Calculated properties

| Compound | Case | Theory | Remark | Desorption rate constant at 200 °C, log10(k/s⁻¹) | Desorption rate constant at 300 °C, log10(k/s⁻¹) | Desorption rate constant at 400 °C, log10(k/s⁻¹) |
|---|---|---|---|---|---|---|
| BH2F adsorbed on Mo(111) | - | detailed balance with unit sticking on rev-vdW-DF2 | this method missed its lab check on binding energies | -3.7 | -0.1 | 2.4 |
| AlCpCl2 adsorbed on Al/Ni-terminated NiAl(110) | - | detailed balance with unit sticking on optB88-vdW//rev-vdW-DF2 | the same calculation in rev-vdW-DF2 missed its lab check on binding energies | -1.2 | 2.0 | 4.2 |
| tmeda adsorbed on Si-terminated NiSi2(111) | tmeda: tetramethylethylenediamine | detailed balance with unit sticking on rev-vdW-DF2 | this method missed its lab check on binding energies | 4.1 | 6.7 | 8.4 |
| cyclo[C(CH₃)CH₂CH₂CH₂CH]* on Ir(211) | - | detailed balance with unit sticking on rev-vdW-DF2 | this method missed its lab check on binding energies | -5.6 | -1.5 | 1.3 |
| HCHO* on Si-terminated Mo₅Si₃(110) | - | detailed balance with unit sticking on optB88-vdW//rev-vdW-DF2 | the same calculation in rev-vdW-DF2 missed its lab check on binding energies | -1.6 | 1.7 | 4.1 |
| adsorbed Al(CH₃)₂F on W(110) | - | detailed balance with unit sticking on rev-vdW-DF2 | this method missed its lab check on binding energies; a bond is so stretched that an adsorbate may be little more than its pieces; some starts fell apart, so it may be short-lived | -2.1 | 1.5 | 4.0 |
| SiFI3 adsorbed on Si-terminated NbSi2(10-12) | - | detailed balance with unit sticking on r²SCAN+rVV10//rev-vdW-DF2 | the same calculation in rev-vdW-DF2 missed its lab check on binding energies | 10.1 | 11.3 | 12.1 |
| Al/Rh-terminated RhAl(110) with adsorbed HCl | - | detailed balance with unit sticking on rev-vdW-DF2 | this method missed its lab check on binding energies; some starts fell apart, so it may be short-lived | 11.3 | 11.6 | 11.9 |
| CH₃C(CH₂)OH* on Si-terminated CoSi₂(111) | - | detailed balance with unit sticking on rev-vdW-DF2 | this method missed its lab check on binding energies | 8.4 | 9.8 | 10.7 |
| AlCl3 adsorbed on Al/Ir-terminated IrAl(110) | - | detailed balance with unit sticking on RPBE//rev-vdW-DF2 | the same calculation in rev-vdW-DF2 missed its lab check on binding energies | 5.9 | 7.7 | 9.0 |
| cyclo[C(C(CH₃)₂)CHCHC(CH₂)CHCH](ads) on Ru(0001) | - | detailed balance with unit sticking on RPBE//rev-vdW-DF2 | the same calculation in rev-vdW-DF2 missed its lab check on binding energies | 3.5 | 6.5 | 8.5 |
| HCN adsorbed on the nitrogen-terminated (101̄1) face of epsilon-phase TaN | - | detailed balance with unit sticking on RPBE//rev-vdW-DF2 | the same calculation in rev-vdW-DF2 missed its lab check on binding energies | -8.3 | -3.8 | -0.7 |
| tmeda adsorbed on Ni(111) | tmeda: tetramethylethylenediamine | detailed balance with unit sticking on rev-vdW-DF2 | this method missed its lab check on binding energies | 3.2 | 5.9 | 7.9 |
| CH₃CHCH₂ on the Si-terminated (111) surface of C54-phase TiSi₂ | - | detailed balance with unit sticking on r²SCAN+rVV10//rev-vdW-DF2 | the same calculation in rev-vdW-DF2 missed its lab check on binding energies | 9.5 | 11.0 | 12.0 |
| AlF2I adsorbed on Al-terminated γ-TiAl(110) | - | detailed balance with unit sticking on r²SCAN+rVV10//rev-vdW-DF2 | the same calculation in rev-vdW-DF2 missed its lab check on binding energies; the slab's lower magnetic state isn't used | -8.8 | -4.2 | -1.1 |
| adsorbed PH₃ on Cu(111) | - | detailed balance with unit sticking on RPBE//rev-vdW-DF2 | the same calculation in rev-vdW-DF2 missed its lab check on binding energies | 13.0 | 13.3 | 13.4 |
| atomic I adsorbed on Ni/Si-terminated NiSi(010) (axes b < a < c) | - | detailed balance with unit sticking on r²SCAN+rVV10//rev-vdW-DF2 | the same calculation in rev-vdW-DF2 missed its lab check on binding energies | -15.7 | -10.6 | -6.9 |
| SiI₂ on the Si-terminated IrSi(011) surface (axes b < a < c) | - | detailed balance with unit sticking on optB88-vdW//rev-vdW-DF2 | the same calculation in rev-vdW-DF2 missed its lab check on binding energies | -16.2 | -10.4 | -6.3 |
| SiCl₂I₂* on Si-terminated Mo₃Si(110) | - | detailed balance with unit sticking on rev-vdW-DF2 | this method missed its lab check on binding energies | -4.7 | -0.9 | 1.7 |
| HCl adsorbed on Si-terminated MnP-type RhSi(011) (axes b < a < c) | - | detailed balance with unit sticking on rev-vdW-DF2 | this method missed its lab check on binding energies | 10.8 | 11.3 | 11.7 |
| cyclo[CH₂CH₂CH₂CH₂CH₂]* on Si-terminated tetragonal MoSi₂(112) | - | detailed balance with unit sticking on r²SCAN+rVV10//rev-vdW-DF2 | the same calculation in rev-vdW-DF2 missed its lab check on binding energies | 11.5 | 12.2 | 12.6 |
| HF adsorbed on Al-terminated θ-CuAl2(001) | - | detailed balance with unit sticking on r²SCAN+rVV10//rev-vdW-DF2 | the same calculation in rev-vdW-DF2 missed its lab check on binding energies; some starts fell apart, so it may be short-lived | 11.6 | 12.0 | 12.3 |
| NHNH adsorbed on Pt(111) | - | detailed balance with unit sticking on optB88-vdW//rev-vdW-DF2 | the same calculation in rev-vdW-DF2 missed its lab check on binding energies | 2.2 | 4.8 | 6.7 |
| Co(iPr-dad)2 adsorbed on Co/Si-terminated CoSi(100) | iPr-dad: 1,4-diisopropyl-1,4-diazabutadiene | detailed balance with unit sticking on rev-vdW-DF2 | this method missed its lab check on binding energies; an adsorbed state has a lower form, perhaps behind a barrier | 0.0 | 4.0 | 6.7 |